DFT results

| crystal | symmetry | system | theory | result |
|---|---|---|---|---|
| Pt2W(010) slab | #71 | film thickness 7.9 Å | r²SCAN | mean nearest-neighbor separation 2.696 angstrom; height difference between the highest and lowest nuclei in the film 5.899 angstrom; min. internuclear distance 2.679 angstrom |
| C5Nb2Ti3(100) slab | #12 | film thickness 4.4 Å | r²SCAN | mean nearest-neighbor separation 2.030 angstrom; height difference between the highest and lowest nuclei in the film 3.386 angstrom; min. internuclear distance 2.017 angstrom |
| InRu4Sc5(110) slab | #123 | film thickness 9.1 Å | r²SCAN | mean nearest-neighbor separation 2.723 angstrom; height difference between the highest and lowest nuclei in the film 7.112 angstrom; min. internuclear distance 2.617 angstrom |
| Mg3Pd4Al2 | P-3m1 | (0001) surface, 8.4 Å film | r²SCAN | mean nearest-neighbor separation 2.625 angstrom; height difference between the highest and lowest nuclei in the film 7.130 angstrom; min. internuclear distance 2.546 angstrom |
| LiInSe2 | R-3m | (10-10) surface, 7.9 Å film | PBEsol | mean nearest-neighbor separation 2.593 angstrom; height difference between the highest and lowest nuclei in the film 7.389 angstrom; min. internuclear distance 2.449 angstrom |
| NiRu3Y4 | - | slab model of the (100) surface, slab thickness ca. 7 Å, Miller indices {110} in the underlying cubic lattice, Pd substitution at the outermost Ni positions | PBEsol | mean nearest-neighbor separation 2.823 angstrom; vertical height h between the lowest and highest atoms 4.908 angstrom; first-neighbor distance from a substitutional site to the film's host atoms 2.840 angstrom |
| MgNi2In | - | (10-10) film, about 11 Å thick (on the ordered crystal's own axes), with Al for the outermost In | PBEsol | mean nearest-neighbor separation 2.442 angstrom; vertical height h between the lowest and highest atoms 9.430 angstrom; first-neighbor distance from a substitutional site to the film's host atoms 2.392 angstrom |
| LaMg2Zn4(100) slab | #139 | film thickness 3.5 Å | r²SCAN | mean nearest-neighbor separation 2.678 angstrom; height difference between the highest and lowest nuclei in the film 2.458 angstrom; min. internuclear distance 2.458 angstrom |